[PBE] ordered CdS0.25Se0.25Te0.5 [P3m1]: theoretical density = 5.285 g/cm3, mean nearest-neighbor separation = 2.709 Å, lattice parameter along the a axis = 4.490 Å, c = 14.68 Å, average distance from the Cd site to its 4 nearest neighbors = 2.755 Å